Simulation summary

La2HfIn9 (space group P4/mmm)
functional: r²SCAN
imaginary part of the dielectric constant due to interband transitions at 3 eV: 11
imaginary part of the dielectric constant due to interband transitions at 5 eV: 8.7

monoclinic Au3SbS3 (space group P2_1/c)
functional: r²SCAN+rVV10
mean Au Bader volume: 22.4 Å^3
mean Sb Bader volume: 21.2 Å^3
mean S Bader volume: 21.7 Å^3